Simulation summary

According to HSE, Ba3TiZr2O9 [P-3m1] has a computed minimum direct energy gap of 4.314 eV and a hole effective mass mh* harmonically averaged over directions of 1.186 m_e.
According to HSE, Mg2PI [#160] has a computed minimum direct energy gap of 2.591 eV.
According to PET-OMat-S (machine-learned potential), Al5N2P2Sb [#160] (+0.75% uniaxial strain along [11-20]) has a V/N of 17.6 Å³/atom.
At the GGA-PBEsol level, Y2Ir6B [Fm-3m] shows a V/N of 15.1 Å³/atom.
At the OFR2 level, Cd2AlBiO6 [#146] (remark: doubtful: it includes the strain energy of another functional's geometry) shows a ΔHf of -1.56 eV/atom.
According to HSE12s, β-lead dioxide [#136] (+2.4% biaxial strain in the (100) plane) has a computed bandgap of 0.30 eV. When unstrained PbO2 (β, P42/mnm) is measured, the optical gap is 1.7 eV.
At the DD-PBE0 level, FrLi3S2 [#164] shows a computed minimum direct energy gap of 5.143 eV.
At the GGA-PBEsol level, CaLa2Se4 [Fd-3m] (on the lattice of SrLa2Se4) shows a computed minimum direct energy gap of 2.254 eV.
At the mTASK level, MgAl2TiO6 [#148] shows a computed bandgap of 4.49 eV.
According to MGGAC, LiLa2AuO2Se2 [#115] has a computed bandgap of 2.14 eV.
According to HSE, MnB (manganese monoboride) [#63] (remark: doubtful) has a lowest q = 0 optical phonon frequency ν_opt (minus sign if imaginary) of 265.4 cm-1.
According to r²SCAN, Ta3Ni [P4/mmm] has a lowest q = 0 optical phonon frequency ν_opt (minus sign if imaginary) of 104.5 cm-1.
According to r2SCAN+rVV10, COS (carbonyl sulfide) [#160] has a V/N of 19.8 Å³/atom.
According to HSE, Ag4Se3 [#141] has a computed bandgap of 0.00 eV.
According to GGA-PBEsol, Tl2MnSnS4 [#121] has a ΔHf of -0.41 eV/atom.
According to rev-vdW-DF2, CaSc2ZrO6 [#146] (at 7.5 GPa) has a computed minimum direct energy gap of 4.550 eV.
According to PBEsol+DMFT, CaNiSiGe2 [#107] (on the lattice of CaPtSiGe2) has a largest lasting magnetic moment of any d shell in the paramagnetic regime of 0.033 Bohr magnetons, a largest equal-time local magnetic moment of any d shell of 0.978 Bohr magnetons and a mass enhancement m*/m of 1.077.
According to BLYP, SrMgLa2 [#225] has a V/N of 38.0 Å³/atom.
At the HSE level, Ca3SnSe4 [#123] (at 1 GPa) shows a cell length a of 4.192 angstrom, a cell length c of 11.90 angstrom, a density ρ of 4.407 g/cm3, a mean NN distance of 2.959 angstrom, a smallest first-neighbour distance of selenium of 2.950 angstrom and a maximum first-shell bond length around selenium of 2.999 angstrom.
According to PET-OMat-S (machine-learned potential), ScGa2N3 [#44] has a V/N of 12.7 Å³/atom.
According to GGA-PBEsol, In3P2As [#164] (-0.5% uniaxial strain along [0001]) has a phonon-limited in-plane resistivity ρab at 300 K of 29.05 μΩ·cm, a c-axis ρe-ph at 300 K of 27.60 μΩ·cm, a λe-ph of 0.869 and an electron mean free path λ (300 K) of 4.051 nm.
At the PBEsol0 level, CsTiO6I [#149] shows a computed minimum direct energy gap of 4.337 eV.
At the r²SCAN level, Ti4CuAg [#123] shows a V/N of 16.1 Å³/atom.
At the r²SCAN level, Ca2Ni3P4 [#115] shows a ΔHf of -0.91 eV/atom.
According to MACE-MPA-0 (machine-learned potential), Hf2TaSn [#63] has a V/N of 20.4 Å³/atom.
At the HSEsol level, HfSc3Ni2 [Fmm2] shows a density of states within about 0.2 eV of the Fermi energy of 0.985 states/eV per atom.
At the HSE level, Sn3O4 [P21/c] shows a computed minimum direct energy gap of 2.760 eV.
At the GGA-PBEsol level, Hg2Zn2S3Se [#156] shows a polycrystalline shear modulus in the Voigt-Reuss-Hill approximation of 19.63 GPa, an aggregate Young's modulus Y (VRH) of 53.31 GPa, a stiffness matrix element C11 of 84.18 GPa, a stiffness matrix element C12 of 47.11 GPa, a stiffness matrix element C13 of 46.23 GPa and a stiffness matrix element C33 of 124.7 GPa.
At the MVS level, Ge2InSbSe5 [#160] shows a computed bandgap of 0.19 eV.
According to SG4, Cu2CdGeSeTe3 [#8] (-0.75% biaxial strain in the (001) plane) has a density of states within about 0.2 eV of the Fermi energy of 0.049 states/eV per atom, a strain energy per atom of 0.601 meV per atom and an avg. in-plane stress (+ = tension) of -0.448 GPa.
According to GW (G0W0@PBEsol), InBN2 [#115] has a computed minimum direct energy gap of 1.572 eV.
At the HSE level, Tl2PbICl3 [#8] shows an electron effective mass of 0.76 m_e.